Computed values

OFR2 gives RhSi2 (#225) a formation energy of -0.47 eV/atom. mBEEF predicts that CsKScBiTe4 (#10) has a formation energy of -1.05 eV/atom. HSE06 predicts that MgLa2O4 (#64) has a formation energy of -3.27 eV/atom. r²SCAN gives CoAlSi (#216) a formation energy of -0.34 eV/atom. AM05 gives Hf2GeN (#194) a formation energy of -1.22 eV/atom. PBEsol gives Cd4Zn2SeS3Te2 (#5) a formation energy of -0.54 eV/atom. LDA gives In4N2PAs (#8) (remark: doubtful: it includes the strain energy of another functional's geometry) a formation energy of -0.06 eV/atom. r²SCAN predicts that Mg2Pd3Zn (#123) has a formation energy of -0.68 eV/atom. r²SCAN predicts that W2CoPt (Pmm2) has a formation energy of 0.01 eV/atom. PBEsol predicts that HfMoWC2 (#160) has a formation energy of -0.24 eV/atom. SCAN gives SrYAuS3 (Cmcm) (remark: doubtful: it includes the strain energy of another functional's geometry) a formation energy of -1.84 eV/atom. AM05 gives ordered Ta0.75Nb0.25Cr2 (#115) (remark: doubtful: it includes the strain energy of another functional's geometry) a formation energy of -0.10 eV/atom. r²SCAN predicts that Li2MgCl2Br2 (#65) has a formation energy of -1.96 eV/atom. HSE06 predicts that MoRhPt2Al4 (#99) has a formation energy of -0.86 eV/atom. PET-MAD-S 1.6 (machine-learned potential) gives Ge3Si7 (Imm2) a formation energy of 0.00 eV/atom. LDA predicts that CoPdCu (#44) has a formation energy of 0.10 eV/atom. r²SCAN predicts that SrCuZn2Ga (#44) has a formation energy of -0.26 eV/atom. LDA gives CsMgBeI5 (#1) (remark: doubtful: it includes the strain energy of another functional's geometry) a formation energy of -1.28 eV/atom. LDA gives B2Al5As4Sb3 (R3m) a formation energy of -0.03 eV/atom. SevenNet-l3i5 (machine-learned potential) predicts that LiIrSe2 (#164) has a formation energy of -0.59 eV/atom. MS2 gives VHfS3Se (#156) (remark: doubtful: it includes the strain energy of another functional's geometry) a formation energy of -1.21 eV/atom. optB88-vdW predicts that LaZn2Ge2 (#164) has a formation energy of -0.41 eV/atom. SCAN+rVV10 gives ScAuO2 (#166) a formation energy of -2.51 eV/atom. r²SCAN predicts that CaAgGeSi2 (#107) has a formation energy of -0.11 eV/atom. r2SCAN+D3(BJ) predicts that V3Ir5 (Amm2) (remark: doubtful: it includes the strain energy of another functional's geometry) has a formation energy of -0.54 eV/atom. HSE06 predicts that HfNb2Al (#123) has a formation energy of -0.13 eV/atom. OFR2 predicts that ScInPbI6 (#149) has a formation energy of -1.11 eV/atom. PBEsol gives LaTiNiAs2 (#119) a formation energy of -0.97 eV/atom. HSE06 predicts that ZrTaC2 (P4mm) (remark: doubtful: it includes the strain energy of another functional's geometry) has a formation energy of -0.89 eV/atom. SCAN predicts that NbRuSi (#187) has a formation energy of -0.57 eV/atom. r2SCAN+rVV10 gives rhombohedral Ba2BiSbO6 a formation energy of -2.32 eV/atom. PBEsol predicts that MgHfIr2 (#225) has a formation energy of -0.77 eV/atom.